Compound  Space group  Case  Theory  Remark  Result
SnCuAg2  Pmm2, No. 25  -  PET-OMAD-S (machine-learned potential)  -  V/N 16.8 Å^3/atom
SnSSe  -  ultrathin sheet  r²SCAN  -  E_vac − E_VBM 6.04 eV
NiCoRu  I4mm, No. 107  in the FeCoNi lattice  GGA-PBE  -  computed bandgap 0.00 eV
AgInAsCl  P3m1  -2% biaxial strain in the (0001) plane  PET-MAD-S 1.6 (machine-learned potential)  without LO-TO splitting  highest-frequency Γ mode without LO–TO splitting 244 cm⁻¹
AlB2N3  Cm, No. 8  pressurized to 2 GPa  LDA  -  electron effective mass m* 0.78 m_0
MoW2N3  P-6m2, No. 187  (0001)-plane biaxial strain: +2%  GGA-PBEsol  -  lowest optical phonon frequency at Γ (imaginary shown as negative) 78.19 cm⁻¹
TaTiSe4  P-6m2  -  LAK  -  electronic DOS in a window of about ±0.2 eV centered on the Fermi energy 0.431 states/eV per atom
Al11RuTa4  C222, No. 21  -  MACE-MPA-0 (machine-learned potential)  -  V/N 15.4 Å^3/atom